{"formula": "(001)-oriented CaF6Mn surface", "sg": "Fm-3m", "case": "film thickness 12.1 Å", "xc": "DFT (PBEsol)", "net magnetization [μB per atom]": 0.4}
{"formula": "Ir6NiGa5", "case": "(001) film, about 13 Å thick ({110} on the underlying cubic axes), with In for the outermost Ga", "xc": "DFT-LDA", "net magnetization [μB per atom]": 0.0}
{"formula": "Co2Ni2Pt", "case": "(001) film, ~8 Å thick ({110} of the parent tetragonal lattice), outermost Co replaced by Pd", "xc": "HSE06 hybrid DFT", "net magnetization [μB per atom]": 1.0}
{"formula": "cesium hexachlororuthenate(IV) (Cs2RuCl6)", "sg": "Fm-3m", "xc": "r2SCAN meta-GGA", "net magnetization [μB per atom]": 0.2}
{"formula": "Hf2Se6V", "sg": "R-3", "xc": "DFT-LDA", "net magnetization [μB per atom]": 0.1}
{"formula": "C5Ti6", "case": "(110) film, roughly 9 Å in thickness, outermost Ti sites occupied by Nb", "xc": "r2SCAN meta-GGA", "net magnetization [μB per atom]": 0.1}
{"formula": "(100)-oriented Ge2MnPt7 surface", "sg": "I4/mmm", "case": "film thickness 7.9 Å", "xc": "DFT (PBEsol)", "net magnetization [μB per atom]": 0.4}
{"formula": "Fe6IrAl", "sg": "C2/m", "xc": "DFT (PBEsol)", "net magnetization [μB per atom]": 1.8}
{"formula": "(001)-oriented CuMn4S8 surface", "sg": "F-43m", "case": "film thickness 4.6 Å", "xc": "r2SCAN meta-GGA", "remark": "not the ground state", "net magnetization [μB per atom]": 1.0}
{"formula": "Co2MoNi", "sg": "I-4m2", "xc": "DFT (PBEsol)", "net magnetization [μB per atom]": 0.3}
{"formula": "CoAg2Cu3", "sg": "P-3m1", "case": "(11-20) surface, 8.0 Å film", "xc": "DFT-LDA", "net magnetization [μB per atom]": 0.0}
{"formula": "CrIr3", "sg": "Pm-3m", "xc": "r2SCAN meta-GGA", "net magnetization [μB per atom]": 0.3}
{"formula": "(100)-oriented NiRh3 surface", "sg": "I4/mmm", "case": "film thickness 5.6 Å", "xc": "r2SCAN meta-GGA", "remark": "doubtful", "net magnetization [μB per atom]": 0.5}
{"formula": "sodium nickel oxide (NaNiO2)", "sg": "Pmmn", "case": "(100)-oriented surface, film thickness 5.6 Å", "xc": "DFT (PBEsol)", "net magnetization [μB per atom]": 0.4}
{"formula": "(100)-oriented NiPtW surface", "sg": "I4mm", "case": "film thickness 6.8 Å", "xc": "DFT (PBEsol)", "net magnetization [μB per atom]": 0.1}
{"formula": "FeIr3Ru", "case": "(001) film, thickness ≈ 10 Å, indices referred to the ordered cell, Pt substituted for the outermost Ir", "xc": "BEEF-vdW", "net magnetization [μB per atom]": 0.4}